Calculated properties

Calculations on an iron-for-chromium substitution in AlCr (#227) (1 in 16) with DFT (r2SCAN) (remark: doubtful) yield a largest single-site spin moment (m_max) of 3.100 μ_B. With DFT-PBEsol, we obtain for a molybdenum-for-zirconium substitution (3-fold site) in Zr3GeN2 (#194) (1 in 18) a DOS within ~0.4 eV of EF of 0.353 states/eV per atom. With DFT-PBEsol, we obtain for the (100) surface of Ga5P4As (I-4m2) (5.8 Å film) a valence band maximum below the vacuum level of 5.24 eV. With HSE06+D3, we obtain for a two-dimensional (2D) nanosheet of Mo2SSeTe2 (#12) (1 layer) a cleavage energy of 0.35 J m-2.